formula; system; functional; remark; result
interstitial O in amorphous In-Ga oxide (In:Ga = 1:2); at a site where it rests at charge 0 as a peroxide ion, with O bonded to Ga at 1.95 Å, In at 2.31 Å, In at 2.54 Å, and O bonded to In at 2.19 Å, In at 2.22 Å, In at 2.49 Å, Fermi level at the conduction band minimum, against ½O2; HSE06; "a learned potential made the glass; not checked against measurements, and a related check on crystals missed; one site in one model"; "formation energy of the defect in the 0 charge state 1.08 eV; formation energy of the defect in the -2 charge state -1.74 eV"
Hf(CH3NCH2)(N(CH3)2) adsorbed on Hf/N-terminated HfN(100); -; rev-vdW-DF2; "this method missed its lab check; the program warned about an electronic state"; E_f (vs. Hf(s), CH4(g), NH3(g), H2(g)) 1.73 eV
O interstitial in amorphous In-Ga-Zn-O (In:Ga:Zn = 3:2:1); at a site where it rests at charge 0 as a peroxide ion, with O bonded to In at 2.11 Å, In at 2.34 Å, In at 2.56 Å, and O bonded to In at 2.17 Å, In at 2.26 Å, In at 2.31 Å, Fermi level at the conduction band minimum, against ½O2; r2SCAN; "a learned potential made the glass; not checked against measurements, and a related check on crystals missed; one site in one model; includes a lasting rearrangement of the glass"; formation energy of the defect in the -2 charge state -0.71 eV
Al(CH3)Br on the (321) surface of molybdenum; -; optB88-vdW//rev-vdW-DF2; "the same calculation in rev-vdW-DF2 missed its lab check; some starts fell apart, so it may be short-lived"; E_f (vs. Al(s), HBr(g), CH4(g), H2(g)) -2.91 eV